DFT results

MnCu3Al4 (P4/mmm, no. 123), neutral aluminum-site vacancy (VAl) (14-fold site), 32-atom cell | r²SCAN+rVV10 | density of states within about 0.4 eV of the Fermi level 0.290 states/eV per atom | spin polarisation near the Fermi level -8.84 % | net spin moment of the cell 12.24 μB | largest spin moment on one atom 3.251 μB
Ni4CoAu2In3 (Pm) | optB88-vdW | density of states within about 0.4 eV of the Fermi level 0.850 states/eV per atom | spin polarisation near the Fermi level -31.66 % | largest spin moment on one atom 1.560 μB
WCo3Ni4 (I4/mmm) | DFT (PBEsol) | density of states within about 0.4 eV of the Fermi level 1.130 states/eV per atom | spin polarisation near the Fermi level -34.56 % | largest spin moment on one atom 1.717 μB
Ti2VSi6 (C222, no. 21), neutral vanadium antisite on the silicon site (next to 5 Si, 2 Ti and 3 V), 36-atom cell | r²SCAN+D3(BJ) | density of states within about 0.4 eV of the Fermi level 0.398 states/eV per atom
YPd2Si2 (I4/mmm, no. 139), platinum-for-palladium substitution (PtPd), 25% Pt | DFT (PBEsol) | density of states within about 0.4 eV of the Fermi level 0.513 states/eV per atom
Ta2TiC3 (Pmmm, no. 47), nitrogen-for-carbon substitution (NC) (site 2 of 4), 16.7% N | MS-PBEl | density of states within about 0.4 eV of the Fermi level 0.320 states/eV per atom
La3RhAl3Sn2 (P31m, no. 157), indium-for-tin substitution (InSn), 1 in 6 | rev-vdW-DF2 | density of states within about 0.4 eV of the Fermi level 0.490 states/eV per atom
AuIn3SnSb (Pmm2, no. 25), germanium-for-tin substitution (GeSn), 1 in 4 | r²SCAN+D3(BJ)-ATM+SOC | density of states within about 0.4 eV of the Fermi level 0.446 states/eV per atom
Mg4Pd3In (P4/mmm), Tl substituting for In, 12.5% Tl | r2SCAN meta-GGA | density of states within about 0.4 eV of the Fermi level 0.320 states/eV per atom
PdAl3 (Pnma, no. 62), tin-for-aluminum substitution (SnAl) (9-fold site), 1 in 24 | DFT (PBEsol) | density of states within about 0.4 eV of the Fermi level 0.272 states/eV per atom
InGa5N5Sb (P3m1), P substituting for N (site 3 of 5), 1 in 15 | r2SCAN meta-GGA | density of states within about 0.4 eV of the Fermi level 0.117 states/eV per atom
TiV14W12 (I4/mmm, no. 139) | LAK | density of states within about 0.4 eV of the Fermi level 1.021 states/eV per atom